With DFT-r2SCAN, we obtain for the (11-22) surface of Sc5Ge3 in P63/mcm an E_surf of 1.45 J/m². Calculations on CaBiO2Cl(001) surface in I4mm with r²SCAN+rVV10 yield an E_surf of 0.50 J/m². Calculations on the (111) surface of UW23N48 in C222 with DFT-r2SCAN (remark: may be polar) yield an E_surf of 1.53 J/m². Calculations on the (120) surface of Li2MgCdTe2Br2 in Pmc21 with DFT-r2SCAN yield an E_surf of 0.23 J/m². With DFT-r2SCAN, we obtain for Cd2AuAlS4(101) surface in I-42m (remark: may be polar) an E_surf of 0.50 J/m². With DFT-r2SCAN, we obtain for Al2GeO5(21-4) surface in P-1 an E_surf of 1.70 J/m². Calculations on BaHfV2O8(001) surface in C2/m with DFT-r2SCAN yield an E_surf of 0.63 J/m². Calculations on Zr3Ir3SiB2(30-31) surface in P-62m with DFT-r2SCAN yield an E_surf of 2.45 J/m². With DFT-r2SCAN, we obtain for PrRhGe2(111) surface in Cmcm an E_surf of 1.28 J/m². With DFT-r2SCAN, we obtain for RhPtGe2(001) surface in Pmn21 an E_surf of 1.60 J/m². Calculations on HfSi2N4(0001) surface in R-3m with DFT-r2SCAN yield an E_surf of 0.07 J/m². With r²SCAN+rVV10, we obtain for V2Ga5(110) surface in P4/mbm an E_surf of 1.77 J/m². Calculations on the (010) surface of Zr2W3Re in Pmma with DFT-r2SCAN yield an E_surf of 3.18 J/m². Calculations on Cs2PdBi2(100) surface in Cmce with r²SCAN+rVV10 yield an E_surf of 0.28 J/m². With DFT-r2SCAN, we obtain for Sc2Ti6WN9(01-12) surface in R3m an E_surf of 1.40 J/m². Calculations on (NH4)3RbSn4Cl8F4(010) surface in P1 with DFT-r2SCAN yield an E_surf of 0.13 J/m².